First-principles data

Compound, Space group, Functional, Remark, Highest-frequency Γ mode without LO–TO splitting [cm-1]
Ga3AlBP5, R3m, GFN1-xTB (tight binding), without LO-TO splitting, 652